Simulation summary

According to r2SCAN+rVV10 with HSE06 band edges, PtS2 on BiI3 has a CBO (PtS2 − BiI3) of 0.421 eV.